DFT results

1. AsBe2H2Li (space group P21/m): HSE calculated least direct gap 3.91 eV, calculated band gap with spin-orbit coupling 3.52 eV
2. barium aluminum phosphide Ba3Al3P5 (space group R-3c): HSE calculated least direct gap 2.20 eV, calculated band gap with spin-orbit coupling 2.12 eV